DFT results

La₃YSe₈ (Cm, No. 8) was studied in GGA-PBEsol (remark: doubtful: the cell and its end members may not have kept one structure), where its energy of mixing from LaSe2 and YSe2 in the C2/m structure equals 19.89 meV/atom.